Simulation summary

Compound	Space group	Theory	Intrinsic resistivity at 300 K [μΩ cm]
La2Cu2GeSi	P4mm	GGA-PBEsol	64.8
TiRhCuSi<sub>2</sub>	I-4m2	GGA-PBEsol	45.4